Simulation summary

Ti₄PbZnN₂ (space group P6̄m2) was studied in HSE06, where its density of states within about 0.4 eV of the Fermi level equals 0.444 states/eV per atom. Within HSE06, neutral v_C (site 1 of 2) in AlNb₃C₂N₂ (space group P3m1) (periodic cell with 32 atoms) is found to have a density of states within about 0.4 eV of the Fermi level of 0.300 states/eV per atom. Ta_Rh in L12 Rh₃Nb (3.7% Ta doping) was studied in HISS (remark: doubtful: the cell isn't fully relaxed), where its density of states within about 0.4 eV of the Fermi level equals 0.386 states/eV per atom. Within PBEsol, As_Sn in Sn₆Cu₅Au (space group R3̄) (1/12 substitution) is found to have a density of states within about 0.4 eV of the Fermi level of 0.343 states/eV per atom. A neutral Mn vacancy in Mn2AuN (space group R-3m) (28-atom cell) was studied in PBEsol, where its density of states within about 0.4 eV of the Fermi level equals 0.628 states/eV per atom, its spin polarisation near the Fermi level equals -32.15 %, its net spin moment of the cell equals 27.98 μB and its largest spin moment on one atom equals 2.281 μB. ZrHf₂Se₂Te₄ (space group P3m1) was studied in r2SCAN+D3(BJ), where its density of states within about 0.4 eV of the Fermi level equals 0.164 states/eV per atom. Ga_Si (site 2 of 5) in SnSi₅ (space group Cmc2₁) (1/30 substitution) was studied in r2SCAN, where its density of states within about 0.4 eV of the Fermi level equals 0.072 states/eV per atom. Within r2SCAN, a neutral Nb vacancy (8-fold site) in Nb8Pd (space group I4/mmm) (27-atom cell) is found to have a density of states within about 0.4 eV of the Fermi level of 0.954 states/eV per atom. Neutral v_Ga (9-fold site) in Ga₅Co (space group I4/mcm) (periodic cell with 24 atoms) was studied in HSE06, where its density of states within about 0.4 eV of the Fermi level equals 0.285 states/eV per atom. Within r2SCAN, Cu₂Rh (space group P3̄m1) is found to have a density of states within about 0.4 eV of the Fermi level of 0.735 states/eV per atom. B_C (site 3 of 7) in carborundum (space group Cm) (14.3% B doping) was studied in GFN1-xTB (tight binding), where its density of states within about 0.4 eV of the Fermi level equals 0.222 states/eV per atom. A sheet of SnTiNb2S8 was studied in r2SCAN, where its density of states within about 0.4 eV of the Fermi level equals 0.367 states/eV per atom. NbNiGe₂ (space group P4/nmm) was studied in HSE06, where its density of states within about 0.4 eV of the Fermi level equals 0.268 states/eV per atom, its spin polarisation near the Fermi level equals -26.30 % and its largest spin moment on one atom equals 0.589 μB. Mg6Ni2Ag (space group C2/m) was studied in HSE06, where its density of states within about 0.4 eV of the Fermi level equals 0.336 states/eV per atom. Within r2SCAN, a neutral C interstitial in YAu8Al4 (space group C2/m) (26-atom cell) is found to have a density of states within about 0.4 eV of the Fermi level of 0.293 states/eV per atom. Within r2SCAN+D3(BJ), Bi_Pt (site 4 of 4) in Pt₄VS₃Se₇ (space group Cm) (12.5% Bi doping) (remark: doubtful: the cells may differ in a second way, such as a distortion that only some of them made, so their differences needn't come from the stated change) is found to have a density of states within about 0.4 eV of the Fermi level of 0.262 states/eV per atom, a spin polarisation near the Fermi level of 23.47 %, a net spin moment of the cell of 2.933 μB and a largest spin moment on one atom of 1.705 μB. Within HSE06, Cu₇PdPt₄ (space group P3̄m1) is found to have a density of states within about 0.4 eV of the Fermi level of 0.287 states/eV per atom, a shear modulus (Hill average) of 70.68 GPa, a Young's modulus (Hill average) of 187.6 GPa, an elastic constant C11 of 317.4 GPa, an elastic constant C12 of 117.5 GPa and an elastic constant C13 of 120.0 GPa. WC-type niobium mononitride was studied in AM05, where its density of states within about 0.4 eV of the Fermi level equals 0.158 states/eV per atom. Be_Mn in Heusler Fe₂MnSi (1/8 substitution) was studied in r2SCAN, where its density of states within about 0.4 eV of the Fermi level equals 0.750 states/eV per atom, its spin polarisation near the Fermi level equals 54.92 %, its net spin moment of the cell equals 27.19 μB and its largest spin moment on one atom equals 2.845 μB. Within BEEF-vdW, Ir₂O₂F₃ (space group C2/c) is found to have a density of states within about 0.4 eV of the Fermi level of 0.425 states/eV per atom. Within r2SCAN, TiTe (space group Pnma) is found to have a density of states within about 0.4 eV of the Fermi level of 0.686 states/eV per atom. Neutral v_O in Cu₇YO₁₂ (space group Im3̄) (periodic cell with 40 atoms) was studied in r2SCAN, where its density of states within about 0.4 eV of the Fermi level equals 0.400 states/eV per atom. Within HSE03, neutral v_Ga in Ga₃Rh₂RuSc₃ (space group P6̄2m) (periodic cell with 27 atoms) is found to have a density of states within about 0.4 eV of the Fermi level of 0.580 states/eV per atom. W substituting for Ir in B2 IrAl (space group Pm-3m) (1 in 16) was studied in PBEsol (remark: doubtful: a missing or small moment may come from starting with too little spin, or none), where its density of states within about 0.4 eV of the Fermi level equals 0.273 states/eV per atom. Fe_Co in Al₃Co₂Si (space group Fd3̄m) (1/8 substitution) was studied in HISS, where its density of states within about 0.4 eV of the Fermi level equals 0.177 states/eV per atom. Neutral v_Mo (next to 7 Nb and 1 Ti) in Mo₆Nb₅Ti (space group Immm) (periodic cell with 24 atoms) was studied in r2SCAN+rVV10, where its density of states within about 0.4 eV of the Fermi level equals 0.920 states/eV per atom. Within HSE06, Ca_Pt in fluorite-type Sn₂Pt (1/8 substitution) is found to have a density of states within about 0.4 eV of the Fermi level of 0.323 states/eV per atom. Within WC, Sn₃Y₄La₂O₂ (space group I4/mmm) (remark: doubtful: the average over energy may be far from the value at the Fermi level itself, and can even change the other way) is found to have a density of states within about 0.4 eV of the Fermi level of 0.548 states/eV per atom. Within optPBE-vdW, Ta3Mo8 (space group C2/m) is found to have a density of states within about 0.4 eV of the Fermi level of 0.512 states/eV per atom. Within HSE06, Hf_Bi in anti-ThCr2Si2-type BiLa₂O₂ (20% Hf doping) is found to have a density of states within about 0.4 eV of the Fermi level of 0.051 states/eV per atom. Within mTASK, AlZn₂Ca₄ (space group R3̄m) is found to have a density of states within about 0.4 eV of the Fermi level of 0.547 states/eV per atom. Neutral v_P in Pa₃P₄ (space group I4̄3d) (periodic cell with 28 atoms) was studied in HSE06, where its density of states within about 0.4 eV of the Fermi level equals 0.877 states/eV per atom.